First-principles data

TiLaN2 (space group R-3m) / PBEsol+DMFT / theoretical VBM–CBM gap: 0.00 eV
Ir6FeNb (space group P-6m2) / HSE (remark: not the ground state) / bulk modulus K: 334 GPa
Ti2ZrHfAs2 (space group I4mm), at 10 GPa / r²SCAN / DOS within ~0.2 eV of EF: 0.433 states/eV per atom
B5N4P (space group Imm2) / r²SCAN / lowest zone-center optical phonon frequency (negative if imaginary): 317.9 cm^-1
MgCd2SeTe2 (space group C2) / LAK (remark: doubtful: it includes the strain energy of another functional's geometry) / E_f: -0.63 eV/atom
tin(II) chloride (space group C2/m), -1.2% biaxial strain in the (100) plane / r2SCAN+rVV10 / total energy per atom referenced to zero strain: 0.632 meV per atom / mean in-plane stress (negative in compression): -0.311 GPa
TaFe2In (space group Fm-3m) / HSE / E_f: 0.44 eV/atom
Ni4Fe (space group Immm), +3% biaxial strain in the (100) plane, other dimensions held / GGA-PBEsol (remark: without LO-TO splitting) / highest Γ-point phonon frequency: 241 cm^-1
AlAuS2 (space group C2/c), +1.5% biaxial strain in the (001) plane / evGW0@PBEsol / theoretical VBM–CBM gap: 1.39 eV
Sc2LaCs3S6 (space group Cm) / HISS (remark: doubtful) / orientationally averaged effective hole mass (harmonic average): 0.739 m_e
GaCuSSe (space group I212121) / HSE / ω_max(Γ) of the simulation cell: 340.6 cm^-1
ordered Ga0.2In0.8N (space group I-4m2), on the lattice of ScIn4N5 / GGA-PBEsol (remark: without LO-TO splitting) / highest Γ-point phonon frequency: 564 cm^-1
SnNiCuSc (space group F-43m) / GGA-PBEsol / bulk modulus K: 130 GPa
Co5Mn (space group P-62m) / PBEsol+DMFT / long-time d-shell moment in the paramagnet (maximum over sites): 0.989 μB / largest equal-time local magnetic moment of any d shell: 2.346 μB / quasiparticle mass enhancement: 1.784
Sr2SeF2 (space group I4/mmm) / DD-PBE0 / theoretical VBM–CBM gap: 4.94 eV
Cu2NaPSe2S2 (space group Fmm2) / GGA-PBEsol / S-wave velocity of the polycrystalline material: 1.988 km/s / Debye temperature from elastic constants: 245.9 K
Ga3CuIn2O6 (space group C2/m), -1.5% biaxial strain in the (001) plane / HSE / DOS within ~0.4 eV of EF: 0.164 states/eV per atom / total energy per atom referenced to zero strain: 5.591 meV per atom / mean in-plane stress (negative in compression): -5.006 GPa
AlYF6 (space group Fm-3m), +3% biaxial strain in the (001) plane, other dimensions held / HSE / theoretical direct gap Eg,dir: 9.210 eV / total energy per atom referenced to zero strain: 21.71 meV per atom / mean in-plane stress (negative in compression): 6.806 GPa
Tl2VF4 (space group I4/mmm), +1.6% biaxial strain in the (001) plane / rMS-RPBEl / DOS within ~0.2 eV of EF: 0.239 states/eV per atom / near-EF spin polarization: 92.86 % / highest spin moment of any atom: 2.649 μB
Mn2C (space group I4/mcm) / r2SCAN+SOC / theoretical VBM–CBM gap: 0.00 eV
Al2Cu2S3Te (space group C2), +1.5% biaxial strain in the (100) plane / GGA-PBEsol (remark: doubtful) / mean high-frequency relative permittivity: 7.934 / zero-frequency electronic refractive index (directional average): 2.817
AuPS2 (space group Pm), +2% biaxial strain in the (100) plane, other dimensions held / r2SCAN+D3(BJ) / theoretical VBM–CBM gap: 0.75 eV
Mg3CdGe8 (space group R-3m) / r²SCAN / E_f: 0.03 eV/atom
Al4NiCuRh6 (space group I4/mmm) / MACE-MPA-0 (machine-learned potential) / average volume per atom: 13.3 Å3/atom
ZnRu3V2 (space group P4/mmm), -2.4% uniaxial strain along [001], other dimensions held / PET-OMAD-S (machine-learned potential) (remark: without LO-TO splitting) / highest Γ-point phonon frequency: 328 cm^-1
Al3AuPd2 (space group P4/mmm), on the lattice of Pd2NiAl3 / SOGGA / DOS within ~0.2 eV of EF: 0.238 states/eV per atom
Na4SiCN4 (space group C2/m) / PET-MAD-S 1.6 (machine-learned potential) / E_f: -0.42 eV/atom
GaCu3Ba2 (space group Pmm2) / r²SCAN / theoretical density: 5.819 g/cc / average nearest-neighbor distance ⟨dNN⟩: 2.804 Å / a-axis lattice constant: 4.470 Å / unit cell dimension b: 4.519 Å / cell length c: 7.559 Å / ⟨dNN⟩ (Cu site, 3-fold coordination): 2.558 Å
Ag2Ca (space group Imma), +3% biaxial strain in the (010) plane, other dimensions held / MACE-MPA-0 (machine-learned potential) / total energy per atom referenced to zero strain: 14.24 meV per atom / mean in-plane stress (negative in compression): 2.956 GPa
TaPt5 (space group Cmmm), at 2 GPa / PET-MAD-S 1.6 (machine-learned potential) / average volume per atom: 15.4 Å3/atom
rubidium hexafluorotantalate (space group Fm-3m) / PET-MAD-S 1.6+D3(BJ) (machine-learned potential) / lowest zone-center optical phonon frequency (negative if imaginary): 49.89 cm^-1
In2ScYN4 (space group I-4m2), +3% biaxial strain in the (001) plane / HSE / theoretical direct gap Eg,dir: 2.425 eV